Task: estimate the PET-OMat-S (machine-learned potential) result for TaAu5 [P-62m].
Answer: frequency of the lowest Γ-point optical mode (negative values denote imaginary frequencies) 52.80 1/cm

Q: What does HSE06 hybrid DFT give for Pt4Zr2HfGe4 [Immm, #71] (at a pressure of 4 GPa)?
A: The atomic volume is 16.7 Å³/atom.

Q: What does DFT (PBEsol) give for AlCo4W [F-43m, #216] (remark: doubtful)?
A: The highest spin magnetic moment among all atomic sites is 0.371 Bohr magnetons.

Q: What does r2SCAN+D3(BJ) give for PS3F [Pc, #7] ((100) plane strained biaxially by +3.6%)?
A: The electron band mass is 1.36 m_0.